First-principles data

According to PBEsol on r2SCAN+rVV10 geometries, a slab model of the orthorhombic Pca21 HfO2 (101) surface (free-standing, 8 cation layers) (c as polar axis, peroxo groups on both surfaces from 3 additional O per 36 Å² on each) (remark: not checked against measurements; it may have no barrier to the lower form; only metastable) has a vacuum level at the polarization's positive face minus that at its negative face of -2.61 eV.
According to r2SCAN on r2SCAN+rVV10 geometries, a slab model of the orthorhombic Pca21 Hf0.5Zr0.5O2 (011) surface (free-standing, 8 cation layers) (polar axis c, Hf and Zr in alternate planes, in-plane lattice relaxed, with areas as cut, with 1 × (OH⁻ added on the positive face and H⁺ added on the negative face) per 37 Å² cell) (remark: not checked against measurements; sensitive to the arrangement of H) has a vacuum level at the polarization's positive face minus that at its negative face of 1.01 eV.
According to HSE06 on r2SCAN+rVV10 geometries, a slab model of the orthorhombic Pca21 ZrO2 (001) surface (free-standing, 6 cation layers) (polar c axis, 2 HCl adsorbed on each surface per 27 Å² cell, surfaces labeled by the as-cut polarization) (remark: not checked against measurements; the film left that phase as it relaxed, and what it became depends on the search; sensitive to the arrangement of H) has a vacuum level at the polarization's positive face minus that at its negative face of -0.01 eV.